{"compound": "Bi₂Sb₄S₄Te₅", "space_group": "Cm, no. 8", "method": "rVV10", "formation energy per atom [eV per atom]": -0.3}
{"compound": "fcc Fe", "space_group": "Fm-3m", "system": "Pt substituting for Fe, 1 in 27", "method": "r2SCAN", "ΔE_sub [eV]": -0.8}